An ordered alloy with Sn substituting for 1 of 16 Si atoms in elemental silicon (Si) [Fd$\bar{3}$m] (neutral Si$_{15}$Sn supercell, space group F$\bar{4}$3m, (111)[11$\bar{2}$] shear, all other stress components relaxed) was studied in r2SCAN, where its energy increase ΔE relative to the unsheared crystal at 1.4% shear strain equals 0.7 meV per atom, its energy increase ΔE relative to the unsheared crystal at 3.5% shear strain equals 4.4 meV per atom, its energy increase ΔE relative to the unsheared crystal at 7% shear strain equals 17.0 meV per atom, its energy increase ΔE relative to the unsheared crystal at 10.5% shear strain equals 36.6 meV per atom, its energy increase ΔE relative to the unsheared crystal at 14% shear strain equals 62.0 meV per atom and its energy increase ΔE relative to the unsheared crystal at 17.5% shear strain equals 91.8 meV per atom.